Crystal & Symmetry & System & Functional & Remark & Result \\
\hline
H in-diffusion at the Al-terminated (110) surface of γ-TiAl & - & indices of the four-atom cell, 1.5 H atoms/nm², from its most stable site up to 2.15 Å deep to that 2.15 to 5 Å deep & r²SCAN+rVV10 on rescaled rev-vdW-DF2 geometries & not checked against measurements; the slab may have a lower magnetic state & overall barrier (without zero-point energy) 0.50 eV \\
amorphous gallium-zinc oxide (1:5 Ga:Zn) & - & Zn atom (bonded to 4 O at 1.87 to 2.07 Å), defect-free, quenched sample 6 & r²SCAN with semicore states & such values missed their lab check; a learned potential made the glass; the sign means little, as η is near 1 & quadrupole coupling C_Q of ⁶⁷Zn -23.2 MHz \\
GaN (P63mc) with Hf on 6.25% of the Ga sites (2.7×10²¹ cm⁻³) & - & periodic array of neutral dopants, at the undoped r2SCAN lattice, no spin-orbit coupling & HSE06 on r²SCAN geometries & not checked against measurements & Fermi level above the conduction band edge (undoped host with as many electrons in jellium) 1.992 eV \\
initially unpassivated tungsten (110) surface with sulfur adsorbed to an areal density of 1.2 atoms/nm² & - & 0.85 nm² cell & RPBE//r²SCAN+rVV10 & r2SCAN+rVV10 missed its lab check on level shifts & work function 4.65 eV; change in work function from the unmodified surface 0.01 eV \\
otherwise adsorbate-free InAs(110) surface & - & reaction H2(g) + Cl* → H* + HCl(g) (exchange with a surface group; the molecule's H atom bonds to the surface group's Cl atom, and the rest of the molecule stays on the surface) at a surface In atom, a neighbouring As bears H, 1.57 nm² cell & r²SCAN+rVV10 & - & zero-point correction to the activation barrier (from the adsorbed state) 0.00 eV; zero-point correction to the transition-state energy (relative to the separated reactants) 0.06 eV; zero-point correction to the adsorption energy before reaction 0.07 eV; zero-point correction to the reaction energy (from the separated reactants to the separated products) 0.04 eV \\
reaction iPr-dad* → CH3CH(CH3)NCHCH* + CH3CH(CH3)N* on Ni/Si-terminated NiSi(010) (axes b < a < c) & - & iPr-dad: 1,4-diisopropyl-1,4-diazabutadiene & harmonic transition-state theory on RPBE//rev-vdW-DF2 & may include a sideways shift of the top layer, which this method favours & log10 of the forward rate constant in s⁻¹ (200 °C) 7.3; log10 of the forward rate constant in s⁻¹ (300 °C) 8.4; log10 of the forward rate constant in s⁻¹ (400 °C) 9.1; log10 of the backward rate constant in s⁻¹ (300 °C, per site at unit coverages) -1.0; log10 of the reaction probability per collision from the gas (300 °C) -1.1 \\
baddeleyite-type hafnium oxide & - & lutetium–vacancy defect pair (Lu_{Hf}–v_{O}), charge -1, on the O site with 4 Hf at 2.14 to 2.25 Å & r2SCAN meta-GGA & such values missed their lab check, which had only other elements; the frozen core may make Hf's shifts 10 to 20% too large & initial-state Hf 4f binding-energy shift from the perfect crystal (one atom 2.6 Å from the defect's centre) -0.51 eV; initial-state Hf 4f binding-energy shift from the perfect crystal (one atom 2.8 Å from the defect's centre) -0.54 eV; initial-state Hf 4f binding-energy shift from the perfect crystal (one atom 3.0 Å from the defect's centre) -0.31 eV \\
the aqueous cleavage of the Si-N bond of Si(NHSiH3)(NH2)2-NH2 (a cluster model of silicon nitride) by HF with H3PO4 & - & 3 further explicit waters, etchant at 1 mol/L, its parts already together, an alternative to the lowest path found, associative path & r²SCAN-D4/SMD//B3LYP-D4 & this method missed its lab check; ωB97M-V's Si-N barriers are far below those from measured etch rates & Gibbs energy barrier at 25 °C (largest rise from the reactants or any minimum reached first) 70.2 kJ/mol \\
HZO (HfZrO4) & Pc & silicon–tungsten defect pair (Si_{Hf}–W_{Hf}), polar orthorhombic phase, Hf and Zr in alternate (001) planes, charge -1, spin 3/2, about C1 symmetry, nucleus: Hf with 7 O at 2.04 to 2.31 Å, 3.44 Å from the atom with the most spin & HSE06 hybrid DFT & hardly checked against measurements for such a metal; the isotropic part lacks core polarization & principal ¹⁷⁷Hf hyperfine value (smallest in size) 4.57 MHz; principal ¹⁷⁷Hf hyperfine value (middle in size) 4.85 MHz; principal ¹⁷⁷Hf hyperfine value (largest in size) 5.33 MHz \\
(010)-oriented β-Ga2O3 with a hydroxylated surface, 5.8 terminal and 5.8 bridge-bonded OH per nm² & - & reaction OH* + H2S → SH* + H2O (surface group's replacement), 1.37 nm² cell & ωB97M-V//r²SCAN+rVV10 & not checked against measurements; the barrier may be largely the molecule's release from another site & activation barrier (from the adsorbed state) 0.48 eV; transition-state energy (relative to the separated reactants) -0.05 eV; reverse barrier (from the adsorbed products) 0.61 eV; overall barrier (largest rise from any state to a later one, desorption included) 0.48 eV \\
amorphous HfO2 on an amorphous InGa3Zn2O8 substrate & - & O atom (bonded to 1 H at 0.97 Å and 2 Hf at 2.15 to 2.18 Å; bonded to the added H; 0.1 Å into the amorphous InGa3Zn2O8 from the interface) at an O vacancy with added 2 H (charge +4; 1.0 Å into the amorphous HfO2 from the interface) in a stack & HSE06 ΔSCF & atoms' shifts narrowly missed their lab check; one small model of the interface; includes a wider rearrangement of the stack; the passivant doesn't stay bonded at the defect & core-level O 1s binding-energy shift (relative to the same atom without the defect) 2.63 eV \\
dissociation of adsorbed N2H4 into adsorbed NH2NH and H on (CH3)3CN-precovered Mo(110) (2.9 (CH3)3CN per nm²) & - & 1.75 nm² cell & harmonic transition-state theory on RPBE//rev-vdW-DF2 & - & log10 of the forward rate constant in s⁻¹ (200 °C) 8.9; log10 of the forward rate constant in s⁻¹ (300 °C) 9.7; log10 of the forward rate constant in s⁻¹ (400 °C) 10.2; log10 of the backward rate constant in s⁻¹ (300 °C, per site at unit coverages) -2.9 \\
elementary step Ir(CH2CHCH2)3* → Ir(CH2CHCH2)2(CH2CHCH)* + H* on O-covered Ir(111) with 7.4 preadsorbed O atoms per nm² & - & 1.61 nm² cell & r²SCAN+rVV10//rev-vdW-DF2 & the same calculation in rev-vdW-DF2 missed its lab check on clean surfaces' barriers; the barrier may be too low, as DFT didn't follow the whole path & activation barrier from the adsorbed reactant 0.87 eV \\
rutile SnO2 & P42/mnm & F on O's site next to In on Sn's site, in its lowest form at each charge & HSEsol & the supercell may bias an open shell's anisotropy; not checked against measurements & lowest principal value of the elastic dipole (positive if it expands the crystal) (charge +1, Fermi level at the valence band top) -1.9 eV; middle principal value of the elastic dipole (positive if it expands the crystal) (charge +1, Fermi level at the valence band top) 9.2 eV; highest principal value of the elastic dipole (positive if it expands the crystal) (charge +1, Fermi level at the valence band top) 15.3 eV \\
reaction Ru(C2H5)Cp(CO)2* → RuCp(CO)2* + C2H5* on Ru(10-15) precovered with 1.8 (Cp) per nm² & - & 1.69 nm² cell & r²SCAN+rVV10//rev-vdW-DF2 & the same calculation in rev-vdW-DF2 missed its lab check on clean surfaces' barriers; the barrier may be far too high, as the path may not begin at the reactant's lowest pose & activation barrier from the adsorbed reactant 1.05 eV; energy of the transition state relative to the gas-phase reactant -2.50 eV \\
fivefold-coordinated site on GaF3(01-12) & - & ligand transfer F* + SiCl4 → Cl* + SiFCl3, which hands Cl to a top Ga atom (originally bonded to 5 F; already with 1 Cl in place of as many F), 2.01 nm² cell & HSE06-D3(BJ)//r²SCAN+rVV10 & not checked against measurements & adsorption energy before reaction (negative if bound) -0.52 eV \\